First-principles data

We ran r²SCAN on the Ti-V-Ir compound Ti3VIr2 in Pmmm and found that its avg. Bader vol. (Ti) is 10.0 Å^3, its avg. Bader vol. (V) is 16.0 Å^3 and its avg. Bader vol. (Ir) is 21.8 Å^3.
When BaLu2Si3O10 in P21/m is calculated with HSE, the calculated VBM–CBM gap is 6.58 eV.